Simulation summary

PBEsol gives magnesium orthostannate (Mg2SnO4) (space group P-3m1, #164) (remark: without LO-TO splitting) a highest optical phonon frequency at Γ of 719 cm-1.
HSE06+D3(BJ) predicts that Nb2S (space group P4/nmm, #129) has a mean density of states in a window of roughly ±0.2 eV centred on EF of 0.439 states/eV per atom.
LDA gives MgHgZnS3 (space group Pmm2) an electron band mass of 0.13 m_0.
PBEsol predicts that RbBa2TaO5 (space group Immm, #71) has a bulk elastic modulus of 91 GPa.
r2SCAN predicts that MgHfSe3 (space group R-3, #148) has a mass density of 6.095 g/cm³, an avg. NN distance rNN of 2.652 Å, an a-axis length of 6.712 Å, a length of lattice vector c of 18.42 Å and an avg. NN distance at the Hf site (6 neighbors) of 2.666 Å.
HSE12 gives K2Li2HfSe4 (space group C2/m, #12) (remark: without LO-TO splitting) a highest optical phonon frequency at Γ of 429 cm-1.
PBEsol predicts that Y2InC (space group R-3m, #166) has a formation enthalpy of -0.45 eV per atom.
LDA gives LiRu2B2 (space group P4/mbm, #127) a mean density of states in a window of roughly ±0.2 eV centred on EF of 0.439 states/eV per atom.